First-principles data

Ca2Cu3Al in P63/mmc | HSE06 hybrid DFT | calculated band gap 0.00 eV
YPtAg2 in I4/mmm, Mg substituting for Ag, 1 in 18 | DFT (PBEsol) | density of states within about 0.4 eV of the Fermi level 0.304 states/eV per atom
monoclinic AlC$_{4}$Nb$_{2}$Ti in No. 12 | DFT (PBEsol) | energy of formation -0.45 eV per atom
GaGeO3 in P-31m | HSE06 hybrid DFT | calculated widest gap near the Fermi level 3.902 eV | calculated gap between filled and empty levels 3.902 eV
orthorhombic Pb$_{8}$S$_{5}$SeTe$_{2}$ in No. 42 | HSE06 hybrid DFT (remark: doubtful: the cell's symmetry or starting geometry may have kept it from a lower structure) | energy of mixing from Pb4Se3Te and Pb4S3Te in the Fmmm structure 3.554 meV/atom
tetragonal Cd$_{2}$Ge$_{2}$Sr in No. 139 | DFT (PBEsol) | density of states within about 0.4 eV of the Fermi level 0.365 states/eV per atom
monoclinic Ba$_{2}$Bi$_{2}$S$_{5}$ (110) surface in No. 12, 9.7 Å film | r²SCAN+SOC | electron affinity 2.61 eV
LaPdGa in P-62m | DFT (PBEsol) (remark: without LO-TO splitting) | top optical phonon 188 cm⁻¹
hexagonal AsMoNi in No. 189, substitutional germanium on the arsenic site ($\mathrm{Ge_{As}}$) (3-fold site), 1 in 9 | DFT-LDA (remark: doubtful: it includes the strain energy of another functional's geometry) | substitution energy 0.00 eV
rhombohedral Ca$_{2}$Pd$_{6}$Si in No. 166, substitutional lead on the silicon site ($\mathrm{Pb_{Si}}$), 1 in 4 | HSE12 | density of states within about 0.4 eV of the Fermi level 0.183 states/eV per atom
tetragonal AlGa$_{2}$Ru$_{12}$ in No. 87 | DFT (PBEsol) | volume 13.5 Å³ per atom
A15 iron | r2SCAN meta-GGA | lattice constant a 4.578 Å | density 7.733 g/cm³ | mean distance to the nearest neighbour 2.356 Å | shortest distance between two atoms 2.289 Å [measured: Fe (Im-3m): density = 7897 kg/m³ (293 K)]
rhombohedral AsBa$_{3}$Ca$_{3}$P$_{5}$ in No. 146 | MACE-MPA-0 (machine-learned potential) | volume 29.1 Å³ per atom
Hf2Zr2S7Se in Cm | HSE06+D3(BJ) | calculated band gap 1.59 eV
AlAsO4 in Cmmm, (100) surface, 12.0 Å film | r²SCAN+rVV10 | work function 8.02 eV
rhombohedral copper disulfide (10-10) surface in No. 166, 8.4 Å film | DFT (PBEsol) (remark: doubtful: the cells may differ in a second way, such as a distortion that only some of them made, so their differences needn't come from the stated change) | density of states within about 0.2 eV of the Fermi level 0.336 states/eV per atom